- La substituting for Ta in amorphous Ta39Al14N47, mean of the per-site values: RPBE on r2SCAN geometries (remark: not checked against measurements; a learned potential made the glass; only 2 sites gave a value; sites were chosen for an easy hop of the host's atom) binding energy to a neighbouring Ta vacancy (positive if they attract) 0.48 eV, activation energy of the vacancy hop relative to Ta's own (barrier difference less binding) -0.78 eV
- gas-phase proton-transfer reaction Co(CH2CHCH2)(CO)3 + HI → CoI(CO)3 + CH3CHCH2: ωB97X-D3(BJ) activation entropy at 298 K and 1 bar (from separated reactants, singlet path) -142.4 J/(mol K), zero-point contribution to the activation enthalpy (from separated reactants, singlet path) -0.1 kJ/mol
- a bilayer of GaSe-type Ga2SeTe (Se-Ga-Ga-Te from the bottom) sliding from AbbA BccB to AbbA CaaC stacking, sites lettered from the bottom, anions in capitals: LDA (remark: not checked against measurements) lattice constant (fixed at the lone layer's) 3.865 Å, change in the electrostatic potential step (vacuum above minus below) 75.9 mV, switchable 2D polarization (half the magnitude of the change in the vertical dipole per area) 0.336 pC/m, sliding barrier (out of AbbA BccB stacking) 22.43 meV per unit cell, sliding barrier per area (out of AbbA BccB stacking) 1.734 meV/Å², sliding barrier (out of AbbA CaaC stacking) 14.24 meV per unit cell
- aqueous conversion of [In(C3H4N2)3(H2O)3]³⁺ (octahedral, singlet, ligand bound by 3 ring N, protonated at ring N ×3) to [In(C3H4N2)3(H2O)4]³⁺ (pentagonal bipyramidal, singlet, ligand bound by 3 ring N, protonated at ring N ×3), balanced by liquid water; ligand, in any protonation state: imidazole: ωB97M-V/SMD//B3LYP-D4 with 12 explicit outer waters and a learned potential's vibrations (remark: not checked against measurements; unsure by about 10 kJ/mol) standard Gibbs energy change at 25 °C 12.0 kJ/mol
- amorphous ternary oxide containing gallium and zinc in a mole ratio of 1 to 1, O atom (bonded to 2 Ga and 2 Zn; 3.44 Å from the defect) at an O vacancy (charge +2; the missing O was bonded to 1 Ga and 3 Zn; nearest metals Ga at 2.1 Å, Zn at 2.7 Å, Zn at 2.8 Å, Zn at 2.9 Å and Ga at 3.2 Å): HSE06 on r2SCAN geometries (remark: such values missed their lab check; a learned potential made the glass; includes a lasting rearrangement of the glass) quadrupole coupling C_Q of ¹⁷O -1.23 MHz
- a single Mo adatom on Al(111) under 3% of biaxial compression: RPBE (remark: not checked against measurements; the adatom is metastable, as it's lower once it enters or rearranges the surface; functionals disagree on its spin) hopping diffusion barrier in the easiest direction 0.315 eV, barrier for exchange with a surface atom 0.748 eV
- elementary step SiI3* → SiI2* + I* on CoSi(100) (Co/Si termination, O precoverage 7.7 nm⁻²), A = 1.17 nm²: RPBE//rev-vdW-DF2 (remark: the surface itself rearranges; the layer rearranges into a lower form than its reference; the layer has a lower arrangement that the search missed; the saddle has no imaginary mode on a rigid slab; counts from the reactant's rearranged layer) activation barrier from the adsorbed reactant 0.35 eV
- beta-silicon nitride in P63/m, Ge_Si-C_Si associate, net spin moment: 1 μB for charge +1, 0 μB for charge 0, metastable defect configuration for charge 0: r2SCAN (remark: such values missed their lab check) relaxation energy (charge 0, from the geometry of charge +1) 1.37 eV
- substitutional Ir at the Al site 2.1 Å below the Al/Ru-terminated RuAl(110) surface: rev-vdW-DF2 height of Ir above the clean surface's top atoms -2.00 Å, displacement of Ir from the lattice site 0.12 Å, distance from Ir to the nearest Ru 2.61 Å, distance from Ir to the nearest Al 2.87 Å, Bader charge of Ir -0.52 e, largest displacement of a host atom 0.14 Å
- hydroxylated, reconstructed SrO-terminated (001) surface of tetragonal SrTiO3, with OH bridging two Sr and lattice OH, after replacing 1.7 OH per nm² by F, cell area 1.21 nm²: RPBE//r2SCAN+rVV10 shift of the vacuum level from the unmodified surface (against the potential deep in the slab) 0.54 eV
- monoclinic zirconia in P21/c, Ba_Zr center, spin-polarized, total moment 1 μB at charge state -1 and 0 μB at charge state -2: r2SCAN (remark: one charge is never the lowest (negative U)) mass-weighted displacement ΔQ between the charge states (-1/-2) 3.50 amu^½ Å, largest displacement of an atom between the charge states (-1/-2) 0.23 Å
- reaction cyclo[CCCHCHCHCH]* → cyclo[CCCCHCHCH]* + H* on Si-terminated tetragonal WSi2(112) precovered with 14.5 Si per nm², A = 1.24 nm²: RPBE//rev-vdW-DF2 (remark: the surface itself rearranges; an adsorbed state may be short-lived; the barrier may be far too high, as the path may not begin at the reactant's lowest pose; the search may have missed a lower arrangement of the layer) activation barrier from the adsorbed reactant 2.51 eV
- S-doped cubic BN (F-43m) with 6.25% of the N sites substituted (5.3×10²¹ cm⁻³), non-SOC calculation, ordered array of neutral impurities, host at its undoped r2SCAN lattice constants: r2SCAN (remark: not checked against measurements) Fermi level above the conduction band edge (undoped host with as many electrons in rigid bands) 1.126 eV, density of states at the Fermi level (undoped host with as many electrons in rigid bands) 8e+21 per eV per cm³
- α-cristobalite SiO2(101) with 4.9 single silanols per nm², band of the symmetric B-Cl stretch of Cl bonded to B (mixed with the skeletal bend at B bonded to two Cl and O; motion of the slab's own bonds; one mode per cell) at the reacting site after the step O-H* + BCl3 → O-BCl2* + HCl, 1.6 nm² cell: PBEsol (remark: the product may have lower forms) mean length of the stretching bonds 1.757 Å
- conversion of [CrO2(OH)2] to [CrO3(C2H4O2)] in water with uptake of C2H4O2 and release of H2O, ligand, in any protonation state: acetate: PBE0-D3(BJ)/SMD//B3LYP-D4 with 12 explicit outer waters (remark: not checked against measurements, and ωB97M-V/SMD's mean absolute error on binding constants is 2.5 log units; a species often fell apart among outer waters; a species may have a lower form) log10 of the equilibrium constant at 25 °C -9.5
- HfZrO4 (HZO) in Pc, Y_Hf-N_O associate, polar orthorhombic phase, Hf and Zr in alternate (001) planes, charge 0, at a 3-fold site of O, C1 symmetry, atom: the defect's N, with 1 O, 2 Zr, 1 Y and 1 Hf as neighbours: r2SCAN on-site force constant (stiffest axis, with all other atoms held) 25.3 eV/Å², on-site force constant (middle axis, with all other atoms held) 13.2 eV/Å², on-site force constant (softest axis, with all other atoms held) 8.97 eV/Å²
- interstitial-type H defect near the boundary of non-crystalline La2O3 on non-crystalline SiO2, 2.4 Å from interface 1 in a-SiO2, bonded to 1 O for q = +1 and to 1 Si for q = -1: HSE06 (remark: one site in one model; a metastable level; this method missed its lab check; includes rebonding) mass-weighted displacement ΔQ between the charge states (+1/0) 4.2 amu^½ Å
- Si(NHSiH3)F2-NHSiH3 + 2 HF reaction in water (Si–N cleavage, silicon nitride cluster model), with 3 extra water molecules treated explicitly, 1 mol L⁻¹ preassembled etchant, via an associative pathway: LC-ωPBE-D3(BJ)/SMD//B3LYP-D4 (remark: this method missed its lab check) Gibbs energy of the fifth transition state relative to the separated reactants (2 H transfers, 25 °C) -38.1 kJ/mol, Gibbs energy of the fifth intermediate relative to the separated reactants (adduct, 25 °C) -60.9 kJ/mol, Gibbs energy of the sixth transition state relative to the separated reactants (Si-N breaks, 25 °C) -12.2 kJ/mol, Gibbs energy of the product complex relative to the separated reactants (25 °C) -81.2 kJ/mol
- reaction S(O)2(OH)(OOH) + SiH(OSiH3)3 → H2SO4 + Si(OH)(OSiH3)3 in aqueous solution, solutes in molecular (undissociated) form, 1 M in pure water, implicit solvation only: ωB97M-V/SMD//B3LYP-D4 (remark: checked against only a few measurements) Gibbs energy of reaction at 25 °C -465.0 kJ/mol, electronic energy of reaction -472.8 kJ/mol
- GaMe3 adsorbed on hydroxylated α-Al2O3(1-102), with 4.1 terminal OH and 4.1 bridging OH per nm², intact molecule, surface coverage 0.82 nm^-2: r2SCAN+rVV10 net Bader charge on the adsorbate -0.05 e, vacuum level shift on adsorption 0.33 eV
- sphalerite zinc telluride, Cu_Zn center, most stable geometry for each charge state: HSE06 (remark: not checked against measurements) transition level above valence band (0/-1) 0.19 eV, pressure coefficient of the transition level's height above the valence band (0/-1) -8 meV/GPa, pressure coefficient of the transition level's depth below the conduction band (0/-1) 117 meV/GPa [expt.: ZnTe (F-43m): defect level above the valence band 148 meV (for Cu, acceptor)]
- amorphous ternary oxide containing indium and gallium in a mole ratio of 3 to 1, O atom (neighbours Ga at 1.96 Å (which has 5 O), In at 2.22 Å (4 O), In at 2.25 Å (6 O), In at 2.27 Å (5 O); 2.55 Å from the defect) at an O vacancy holding one H (charge -1; as H on metal; the missing O was bonded to 3 In and 1 Ga; nearest metals In at 2.1 Å, In at 2.2 Å, Ga at 2.5 Å, In at 2.7 Å and In at 3.6 Å): HSE06 on r2SCAN geometries (remark: such values missed their lab check; a learned potential made the glass; it may ionize in a larger cell; metals trap two of the electrons, and in HSE06 such forms are almost never as stable as charge +1) quadrupole coupling C_Q of ¹⁷O -1.64 MHz, field-gradient asymmetry η 0.57
- gas-phase protolysis MoH2(EtCp)2 + HI → MoH(EtCp)2I + H2: ωB97M-V//ωB97X-D3(BJ) (remark: this method missed its lab check on transition metals' reaction enthalpies) reaction enthalpy at 298 K -80.4 kJ/mol, Gibbs energy of reaction at 100 °C and 1 bar -67.3 kJ/mol, Gibbs energy of reaction at 200 °C and 1 bar -63.7 kJ/mol, Gibbs energy of reaction at 300 °C and 1 bar -60.3 kJ/mol, Gibbs energy of reaction at 400 °C and 1 bar -57.0 kJ/mol
- a-HfO2 functionalized with OH at 6.7 groups/nm², C atom (in a molecule with no bond to the surface; bonded to H and 2 C; one of 2 alike) of intact adsorbed thiophene, coverage = 0.84/nm2: HSE06 ΔSCF on r2SCAN+rVV10 geometries (remark: its lab check passed, but had no case like this; one small patch, and a learned potential made the glass) core-level C 1s binding energy (from the vacuum level of the adsorbate-free surface, calibrated to one measured line) 289.52 eV
- wurtzite gallium nitride in P63mc, Be_i-Zn_Ga associate, charge +1, Cs symmetry, local vibrational mode: the 3rd highest of 7, in a phonon gap: RPBE at r2SCAN's lattice (remark: its lab check passed, but had no case like this) harmonic wavenumber 501 cm-1
- initially bare Si0.5Ge0.5(100), with buckled dimers (p(2×2)), after adsorbing 9.8 Br per nm², reaction 1/2 Br2(g) → Br(surface), 1.23 nm² cell: (RPA+rSE)@PBEsol//r2SCAN+rVV10 (remark: r2SCAN+rVV10 missed its lab check on metals; a rebuilt layer, which a real surface needn't reach; one random arrangement of the alloy) mean reaction energy (from zero up to this coverage) -1.75 eV
- NiSi (nickel monosilicide) in Pnma, Hf_Ni center: r2SCAN (remark: not checked against measurements) solution energy (against bulk Hf and bulk Ni) 2.36 eV
- elementary step H2* → 2H* on Mo(321) in the presence of 1.8 C6H6* per nm², A = 1.67 nm²: rev-vdW-DF2 (remark: this method missed its lab check on clean surfaces' barriers; the clean surface's cell may differ in width) energy of the transition state less that on the clean surface, both relative to the gas 0.10 eV
- amorphous ternary oxide containing indium and gallium in a mole ratio of 2 to 1, In atom (bonded to 4 O; 3.56 Å from the defect) at an O vacancy with one H 2.6 Å away (charge -1; as H on metal; the missing O was bonded to 3 In and 1 Ga; the metals nearest to the vacant site are In at 1.7 Å, Ga at 2.2 Å, In at 2.2 Å, Ga at 2.5 Å and Ga at 3.5 Å): r2SCAN (remark: such values missed their lab check, which had only other elements; a learned potential made the glass; metals trap two of the electrons, and in HSE06 such forms are almost never as stable as charge +1) quadrupole coupling C_Q of ¹¹⁵In 93 MHz, field-gradient asymmetry η 0.87
- TiN(001)/a-Ta2O5/TiN(001) stack with 5.2 extra O atoms per nm², Ta atom (bonded to 1 N at 1.88 Å and 4 O at 1.90 to 2.04 Å; bonded to the added N; 3.8 Å into the amorphous Ta2O5 from the electrode's outer plane) at N on O's site (2.0 Å into the amorphous Ta2O5 from the electrode's outer plane) in a stack: r2SCAN (remark: one small model of the interface) Bader charge of Ta (ground state) 2.91 e, gain of electrons on the atom with a core hole (in the bands within about 1 eV of the Fermi level) 0.28
- SiF3-NHSi(CH3)3 cluster model of SiCN at the fourth transition state of its aqueous Si-N bond cleavage by HF, 3 further explicit waters, etchant at 1 mol/L, associative path; at this point: Si-N breaks and H transfer: B3LYP-D4/C-PCM Si-N distance (bond to the leaving group) 3.318 Å, magnitude of the imaginary frequency 54 cm-1
- pristine Co(0001) surface, reaction Pt(MeCp)Me3 → Pt(MeCp)Me2* + Me* (dissociative adsorption), surface supercell of 0.84 nm²: r2SCAN+rVV10 Pt-C distance at the transition state (a bond that the reaction breaks) 2.65 Å, lower bound on the transition state's imaginary frequency 21 cm-1